Within PBEsol on HSE06 geometries, Mn on Ga's site next to Zn on Ga's site in wurtzite GaN [P63mc] (charge 0, spin 3/2, about Cs symmetry, nucleus: Ga with 4 N at 1.94 to 1.95 Å, 3.22 Å from the atom with the most spin, mean of 2 alike) is found to have a CQ(⁶⁹Ga) of 4.57 MHz and a ∫(ρ↑ − ρ↓) dV over the atom's Voronoi cell of 0.017 electrons.